First-principles data

When the reaction O-TaCl3(OH)* + H2O → O-TaCl2(OH)2* + HCl (co-reactant's ligand exchange; following O-H* + TaCl5 → O-TaCl4* + HCl and then O-TaCl4* + H2O → O-TaCl3(OH)* + HCl; the grafted Ta is bonded to one O and one OH of the surface) on α-cristobalite SiO2(101) with a single-silanol density of 4.9 nm⁻² (1.63 nm² supercell) is calculated with r2SCAN+rVV10, the Ta–O interatomic distance for the new bond in the product structure is 1.97 Å and the H–O interatomic distance for the new bond in the product structure is 0.97 Å.